Within PBEsol+DMFT, a neutral Sr interstitial in SrPdF6 (space group R-3) (32 atoms/cell) is found to have a largest long-lived d-shell local moment in the paramagnetic state of 1.812 μB and an instantaneous d-shell moment (maximum over sites) of 1.858 μB.